Computed values

With HSE06 on r²SCAN geometries, we obtain for an In atom (neighbours O at 2.08, 2.09, 2.14, 2.17, 2.21 and 2.34 Å; nearest metal Ga at 2.85 Å; 5.03 Å from the defect) at an O vacancy (charge +1; the missing O was bonded to 1 In and 3 Ga; nearest metals Ga at 1.8 Å, Ga at 1.8 Å, Ga at 2.3 Å, In at 2.8 Å and Ga at 3.1 Å) in amorphous InGaO_x (In/Ga = 1/2) (remark: a learned potential made the glass; this form is never the stable one in HSE06) a spin-up minus spin-down s-electron count in the atomic PAW sphere of 0.004 electrons, an α minus β p-electron population in the atom's PAW sphere of 0.001 electrons and a d contribution to the atomic spin moment inside the PAW sphere of 0.001 electrons. With r²SCAN on r²SCAN+rVV10 geometries, we obtain for a surface W atom (bonded to 10 W, and to F of the adsorbate; level with the adsorbate-free surface's top heavy atom; one of 2 alike) beside reacted hexafluorobutadiene (split into 3 × F (on W) and C4F3 (on W)) on clean W(110) (coverage 0.88 per nm²) (remark: other products may be lower) a ground-state partial charge on W from Bader analysis of 0.28 e and a W Bader charge (core-hole state, incl. hole charge) of -0.27 e. Calculations on the appearance of Rh⁺ from gas-phase RhCl under electron impact (co-products: Cl + 2 e⁻) with B2GP-PLYP-D3(BJ)//ωB97X-D3(BJ) (remark: not checked against measurements; an atom's spin-orbit lowering may be too small) yield a thermodynamic threshold (T = 0 K) of 10.87 eV. With ωB97X-D3(BJ), we obtain for gaseous NiI2⁺ (doublet, rearranged, cation of: nickel diiodide) (remark: the ion may have a lower form) a harmonic normal-mode frequency no. 1 of 3 counted from the lowest of 124 cm-1, a harmonic normal-mode frequency no. 2 of 3 counted from the lowest of 180 cm-1 and a harmonic normal-mode frequency no. 3 of 3 counted from the lowest of 249 cm-1. Calculations on the ionizing electron–molecule collision e + Ga(SH) → SH + Ga⁺ + 2e in the gas phase with PBE0-D3(BJ)//ωB97X-D3(BJ) (remark: not checked against measurements) yield a thermodynamic threshold (T = 0 K) of 9.58 eV. Calculations on an O atom (bonded to 1 In, 1 Ga and 2 Zn; 3.11 Å from the defect) at interstitial H (charge -1; as a hydroxyl; nearest metals Zn at 2.3 Å, Zn at 2.4 Å, Ga at 3.0 Å, In at 3.0 Å and Zn at 3.0 Å) in low-density a-InGaZnO₄ model with ρ = 5.53 g·cm⁻³ with HSE06 on r²SCAN geometries (remark: such values missed their lab check; a learned potential made the glass; metals trap two of the electrons, and in HSE06 such forms are almost never as stable as charge +1; includes a lasting rearrangement of the glass) yield an oxygen-17 quadrupolar coupling C_Q of 2.39 MHz. Calculations on the ligand transfer O* + Hacnac → O-H* + acnac* (acnac = 4-iminopent-2-en-2-olate), which hands acnac to a top Hf atom (originally bonded to 5 O) on bare amorphous HfO2 (1.19 nm² cell) with transition-state theory on ωB97M-V//r²SCAN+rVV10 (remark: not checked against measurements; one patch of a glass that a learned potential made) yield a log10 of the rate constant (s⁻¹) from the adsorbed state at 150 °C of 8.3, a log10 of the rate constant (s⁻¹) from the adsorbed state at 250 °C of 9.1 and a log10 of the rate constant (s⁻¹) from the adsorbed state at 350 °C of 9.7. Calculations on CH₃NH₂ on Al/Ni-terminated NiAl(110) with rev-vdW-DF2 yield a ΔZPE_ads of 0.08 eV, a total net Bader charge summed over the adsorbate atoms of -0.07 e, an adsorbate-induced work function change, one adsorbate per 0.94 nm² of -1.06 eV and a highest harmonic vibrational frequency of the adsorbate of 3356 cm-1.